With r2SCAN, we obtain for MgSnTe2 in No. 129 a reflectivity at 589 nm of 50.11 %, an index of refraction n for 193 nm light of 1.471 and an optical extinction coefficient at a wavelength of 193 nm of 2.106.
Calculations on TiAg3 in No. 225 with LDA yield a reflectivity at 589 nm of 45.42 %, an index of refraction n for 589 nm light of 2.956, an optical extinction coefficient at a wavelength of 589 nm of 2.452, an index of refraction n for 193 nm light of 1.252 and an optical extinction coefficient at a wavelength of 193 nm of 1.959.
Calculations on Rh5AgP in P4/mmm with PBEsol yield a reflectivity at 589 nm of 68.69 %, an index of refraction n for 589 nm light of 1.893, an optical extinction coefficient at a wavelength of 589 nm of 3.977, an index of refraction n for 193 nm light of 1.400 and an optical extinction coefficient at a wavelength of 193 nm of 1.636.
With r2SCAN, we obtain for MgZnSiAl2 in I4mm (+3% uniaxial strain along [110], other dimensions held) a reflectivity at 589 nm of 56.72 %, an index of refraction n for 589 nm light of 5.480, an optical extinction coefficient at a wavelength of 589 nm of 2.943 and an optical extinction coefficient at a wavelength of 193 nm of 2.224.
Calculations on MoSn2S2Se4 in P3m1 with r²SCAN+rVV10 yield a reflectivity at 589 nm of 26.94 %, an index of refraction n for 589 nm light of 3.082, an optical extinction coefficient at a wavelength of 589 nm of 0.460, an index of refraction n for 193 nm light of 2.379 and an optical extinction coefficient at a wavelength of 193 nm of 2.161.
Calculations on MgTaOs2 in No. 123 with r2SCAN yield a reflectivity at 589 nm of 44.21 %, an index of refraction n for 589 nm light of 4.281, an optical extinction coefficient at a wavelength of 589 nm of 1.675, an index of refraction n for 193 nm light of 1.737 and an optical extinction coefficient at a wavelength of 193 nm of 3.016.
With r2SCAN, we obtain for H6NiO3F3 in R3m a reflectivity at 589 nm of 8.018 %, an index of refraction n for 589 nm light of 1.745, an optical extinction coefficient at a wavelength of 589 nm of 0.232, an index of refraction n for 193 nm light of 1.340 and an optical extinction coefficient at a wavelength of 193 nm of 0.535.
With TASK, we obtain for AgCuSe2 in P21/c a reflectivity at 589 nm of 50.38 %, an index of refraction n for 589 nm light of 1.674, an optical extinction coefficient at a wavelength of 589 nm of 2.519, an index of refraction n for 193 nm light of 2.144 and an optical extinction coefficient at a wavelength of 193 nm of 1.701.